Calculated properties

crystal  symmetry  system  functional  result
monoclinic Co₂NiPd₅  No. 10  -  PBEsol  DOS near EF (about ±0.4 eV) 1.256 states/eV per atom; spin polarization near the Fermi level -55.05 %; largest atomic spin magnetic moment 1.962 μ_B; energy of mixing ΔE_mix (reference states: CoNi₃ and CoPd₃, both in space group R-3m) 33.30 meV/atom
enargite-type Cu₃SbS₄  -  Nb on the Sb site, 1 in 4  HSE06  DOS near EF (about ±0.4 eV) 0.014 states/eV per atom
Bi5S7  C2/m  neutral S vacancy (site 2 of 4), 36-atom cell  r2SCAN  DOS near EF (about ±0.4 eV) 0.114 states/eV per atom
TiNb2  I4/mmm  -  r2SCAN+SOC  DOS near EF (about ±0.4 eV) 1.526 states/eV per atom